{"compound": "hexagonal MnNiP", "space_group": "P-62m", "system": "substitutional Se impurity at the P site (SeP) (next to 3 Mn and 6 Ni), 16.7% Se", "method": "vdW-DF-cx", "density of states within about 0.4 eV of the Fermi level [states/eV per atom]": 0.698, "spin polarisation near the Fermi level [%]": -40.19, "net spin moment of the cell [μB]": 13.05, "largest spin moment on one atom [μB]": 2.279}